Simulation summary

## CsH3Se2O8 (space group P21/c)
r²SCAN results
linear pressure coefficient of Eg: 35.2 meV/GPa
theoretical band gap volume deformation potential: -0.49 eV
theoretical logarithmic volume derivative of the minimum direct bandgap: -0.59 eV
incompressibility K: 13.9 GPa

## BaBiAlSe₄ (space group P2₁/m, #11)
r2SCAN+rVV10 results
linear pressure coefficient of Eg: -28.2 meV/GPa
theoretical band gap volume deformation potential: 0.82 eV
theoretical logarithmic volume derivative of the minimum direct bandgap: 2.77 eV
incompressibility K: 29.3 GPa

## KNaSe (space group Pnma, #62)
r2SCAN+rVV10 results
linear pressure coefficient of Eg: 149 meV/GPa
theoretical band gap volume deformation potential: -3.72 eV
theoretical logarithmic volume derivative of the minimum direct bandgap: -3.72 eV
incompressibility K: 24.9 GPa

## Sr2NiHfS5 (space group Cmc21)
r²SCAN results
linear pressure coefficient of Eg: -70.2 meV/GPa
theoretical band gap volume deformation potential: 3.51 eV
theoretical logarithmic volume derivative of the minimum direct bandgap: 2.89 eV
d ln M/d ln V: 0.32
incompressibility K: 50.0 GPa

## HoCuS₂ (space group Pnma, #62)
r²SCAN results
remark: 4f levels left out
linear pressure coefficient of Eg: -16.2 meV/GPa
theoretical band gap volume deformation potential: 1.29 eV
theoretical logarithmic volume derivative of the minimum direct bandgap: 0.46 eV
incompressibility K: 79.6 GPa

## SnTeS₄ (space group P2/m, #10)
r2SCAN+rVV10 results
linear pressure coefficient of Eg: -79.8 meV/GPa
theoretical band gap volume deformation potential: 1.97 eV
theoretical logarithmic volume derivative of the minimum direct bandgap: -0.05 eV
incompressibility K: 24.7 GPa

## Sr₂CrN₃ (space group P1̄, #2)
r²SCAN results
linear pressure coefficient of Eg: -11.1 meV/GPa
theoretical band gap volume deformation potential: 1.06 eV
theoretical logarithmic volume derivative of the minimum direct bandgap: 1.02 eV
incompressibility K: 94.8 GPa

## Sr₄CoNbO₈ (space group Cmmm, #65)
r2SCAN+U results
linear pressure coefficient of Eg: 31.8 meV/GPa
theoretical band gap volume deformation potential: -4.45 eV
theoretical logarithmic volume derivative of the minimum direct bandgap: -4.45 eV
incompressibility K: 140 GPa

## Sr₂ZnRuO₅ (space group Cmc2₁, #36)
r²SCAN results
linear pressure coefficient of Eg: -8.4 meV/GPa
theoretical band gap volume deformation potential: 0.77 eV
theoretical logarithmic volume derivative of the minimum direct bandgap: 0.88 eV
d ln M/d ln V: 0.41
incompressibility K: 91.1 GPa

## Cu2MgSiSeS3 (space group Cm)
r²SCAN results
linear pressure coefficient of Eg: 66.5 meV/GPa
theoretical band gap volume deformation potential: -5.12 eV
theoretical logarithmic volume derivative of the minimum direct bandgap: -5.12 eV
incompressibility K: 77.0 GPa

## C₁₂H₁₂FNO₃ (space group P1̄, #2)
r2SCAN+rVV10 results
linear pressure coefficient of Eg: -72.8 meV/GPa
theoretical band gap volume deformation potential: 0.84 eV
theoretical logarithmic volume derivative of the minimum direct bandgap: 0.99 eV
incompressibility K: 11.6 GPa

## Sr2AuBi (space group Fm-3m)
r2SCAN+rVV10 results
linear pressure coefficient of Eg: -32.5 meV/GPa
theoretical band gap volume deformation potential: 1.33 eV
theoretical logarithmic volume derivative of the minimum direct bandgap: -0.82 eV
incompressibility K: 40.9 GPa